Calculated properties

gaseous CrO2F, name: fluorodioxochromium | ωB97X-D3(BJ) | E_ZPE 0.225 eV
gaseous GeMe(OH), name: hydroxo(methyl)germanium | ωB97X-D3(BJ) | E_ZPE 1.346 eV | lowest normal-mode frequency (harmonic) 43 cm-1 | largest harmonic wavenumber 3886 cm-1
gaseous RuMeCl⁺, quartet, cation of: chloro(methyl)ruthenium | ωB97X-D3(BJ) | E_ZPE 0.989 eV | lowest normal-mode frequency (harmonic) 86 cm-1 | largest harmonic wavenumber 3203 cm-1
gaseous GaF3(NHMe2)⁺, doublet, in loosely held pieces, cation of: (dimethylamine)trifluorogallium | ωB97X-D3(BJ) | E_ZPE 2.666 eV
gaseous Sn(O)H⁺, singlet, rearranged, cation of: hydridooxotin | ωB97X-D3(BJ) | E_ZPE 0.300 eV
gaseous Mn(CO)2⁻, triplet, anion of: dicarbonylmanganese | ωB97X-D3(BJ) (remark: a ground state's spin is unsure) | E_ZPE 0.377 eV | lowest normal-mode frequency (harmonic) 70 cm-1 | largest harmonic wavenumber 1876 cm-1
gaseous MgHCl⁺, doublet, cation of: chlorohydridomagnesium | ωB97X-D3(BJ) | E_ZPE 0.091 eV
gaseous PF2Br, name: bromodifluorophosphine | ωB97X-D3(BJ) | E_ZPE 0.190 eV